Simulation summary

At the DFT-HSE06 level, Ge4Si in Cm shows a calculated largest eigenvalue gap in the neighborhood of the Fermi level of 1.002 eV and a calculated gap between the highest occupied and lowest unoccupied levels of 1.002 eV. Experimentally, Ge0.8Si0.2 (alloy, Fd-3m) has a band gap of 0.86 eV (single crystal).

According to DFT-PBEsol, HgCd4S3Se2 in No. 44 has an atomic volume of 26 Å³ per atom.

According to DFT-r2SCAN, the (010) surface of Pd5Sn in Cmmm (11.4 Å film) has a mean nearest-neighbour distance of 2.748 Å, a film thickness (nucleus to nucleus) of 9.425 Å and a min. internuclear distance of 2.728 Å.

According to DFT (LDA), Zn2AuMg (100) in No. 139 (10.1 Å film) (remark: doubtful: it includes the strain energy of another functional's geometry) has a surface formation energy of 1.2 J m⁻².

At the optB88-vdW level, ordered Si1.5Ge0.5C in No. 21 shows a density of states within about 0.4 eV of the Fermi energy of 0.111 states/eV per atom.

According to OFR2, IrPt2Zn in Cmmm has a density of states within about 0.4 eV of the Fermi energy of 0.720 states/eV per atom.

According to DFT-PBEsol, InAuZr (11-20) in No. 186 (9.1 Å film) has a density of states within about 0.2 eV of the Fermi energy of 0.948 states/eV per atom.

At the DFT-HSE06 level, the (010) surface of Mg2ZnSi in Amm2 (5.8 Å film) (remark: doubtful: it includes the strain energy of another functional's geometry) shows a surface formation energy of 0.9 J m⁻².

According to r2SCAN+D3(BJ), S_{Se} (site 3 of 8) in PtSnZr2Se8 in No. 156 (1 in 32) has an a-axis length of 3.770 Å, a cell parameter along the c axis of 23.92 Å, a mean dopant–neighbour distance over the 3 closest atoms of 2.563 Å and a relative variation of the volume per atom of -0.275 %.

At the r2SCAN+rVV10 level, Mo substituting for As (6-fold site) in α-As2Te3 in C2/m (8.33% Mo) shows an a-axis length of 14.56 Å, a lattice constant b of 4.029 Å, a cell parameter along the c axis of 10.01 Å, a mean dopant–neighbour distance over the 6 closest atoms of 2.807 Å and a relative variation of the volume per atom of -0.141 %.

At the DFT-HSE06 level, Ta4B7P in Pmm2 (middle pair) (remark: doubtful: it includes the strain energy of another functional's geometry) shows an E_int of the pair (< 0 for attraction) of -1.017 eV.

At the rev-vdW-DF2 level, In_{Si} in Hf4SiN2 in No. 63 (1 in 4) (remark: doubtful: it includes the strain energy of another functional's geometry) shows a substitution energy E_sub of 2.0 eV.